First-principles data

ScIn₂Te₄ [Imma, No. 74] by r2SCAN -> enthalpy of formation -0.73 eV/atom
Pb₅MgTeSe₃S₂ [I4mm, No. 107] by PET-OMat-S (machine-learned potential) -> maximum phonon frequency at Γ (simulation cell) 270.1 1/cm
ScPbIO6 [P312], neutral H interstitial, 27-atom cell by PBEsol -> total spin magnetic moment of the cell 1 μ_B, largest on-site spin moment 0.151 μ_B
dinickel boride [I4/mcm, No. 140], Sb substitutional on Ni (Sb(Ni)), 1 out of 16 by HSE06 -> mean density of states in a window of roughly ±0.4 eV centred on EF 0.278 states/eV per atom